| formula | system | functional | remark | ΔE_uptake of the ligand [eV] |
|---|---|---|---|---|
| (001) surface of CuCl2 | reaction Cu(CF3COO)* + Cl* + CF3COOH(g) → Cu(CF3COO)2* + HCl(g) at a top Cu atom (originally bonded to 4 Cl), cell area 1.67 nm² | HSE06-D3(BJ)//r2SCAN+rVV10 | not checked against measurements; a lower magnetic state may exist | 0.65 |
| (100) surface of HfF4 with one extra HfF4 unit | reaction Hf* + F* + Si(CH3)3(OCH3)(g) → Hf(OCH3)* + SiF(CH3)3(g) at the added Hf atom (originally bonded to 6 F), cell area 1.52 nm² | RPBE//r2SCAN+rVV10 | not checked against measurements | 0.23 |